DFT results

formula; space group; case; method; defect formation energy [eV]
CrNb3S6; #182; neutral Cr-on-Nb antisite (CrNb) (site 2 of 2), 40-atom supercell, referenced to the pure elements; PBEsol; 2.1